Simulation summary

DFT-HSE06 run on baddeleyite-type HfO2, V_O–Si_Hf complex, charge -1, spin 1/2, on the O site with 3 Hf at a mean 2.08 Å, about C1 symmetry, nucleus: O with 1 Si at 1.74 Å and 2 Hf at 2.09 to 2.13 Å, 1.74 Å from the atom with the most spin finished: Fermi contact hyperfine coupling a_iso of ¹⁷O = -7.04 MHz, electron–nuclear dipolar coupling constant T for ¹⁷O (A∥ = A_iso + 2T) = -2.66 MHz, spin-up minus spin-down electron count in the atom's Voronoi cell = 0.030 electrons, local s-channel spin population (PAW-sphere projection) = 0.001 electrons, p-projected spin magnetization within the atom's PAW sphere = 0.006 electrons
DD-PBE0 on HSE06 geometries run on alpha-quartz SiO2 (space group #154), Ge_Si–C_O complex, charge -1, spin 1/2, about C1 symmetry, nucleus: O with 1 Si at 1.60 Å and 1 Ge at 1.78 Å, 2.93 Å from the atom with the most spin finished: Fermi contact hyperfine coupling a_iso of ¹⁷O = -3.10 MHz, electron–nuclear dipolar coupling constant T for ¹⁷O (A∥ = A_iso + 2T) = -2.21 MHz, e²qQ/h for ¹⁷O = -5.43 MHz, spin-up minus spin-down electron count in the atom's Voronoi cell = 0.010 electrons
DD-PBE0 on HSE06 geometries run on corundum (Al2O3), H_i–Cl_O complex, charge +1, spin 1/2, about C1 symmetry, nucleus: O with 4 Al at 1.87 to 1.99 Å and 1 H at 2.00 Å, 2.0 Å from the atom with the most spin (remark: this charge is never the stable one) finished: Fermi contact hyperfine coupling a_iso of ¹⁷O = -40.6 MHz, electron–nuclear dipolar coupling constant T for ¹⁷O (A∥ = A_iso + 2T) = -10.5 MHz, e²qQ/h for ¹⁷O = 2.23 MHz, spin-up minus spin-down electron count in the atom's Voronoi cell = 0.056 electrons
DD-PBE0 on HSE06 geometries run on InGaZnO4 (space group #10), Pt_Ga center, Ga and Zn ordered in rows, charge +2, spin 1/2, about C1 symmetry, nucleus: O with 1 Pt at 1.85 Å and 2 Zn at 2.10 to 2.13 Å, 1.85 Å from the atom with the most spin finished: Fermi contact hyperfine coupling a_iso of ¹⁷O = -16.2 MHz, electron–nuclear dipolar coupling constant T for ¹⁷O (A∥ = A_iso + 2T) = -33.9 MHz, e²qQ/h for ¹⁷O = -12.5 MHz, spin-up minus spin-down electron count in the atom's Voronoi cell = 0.180 electrons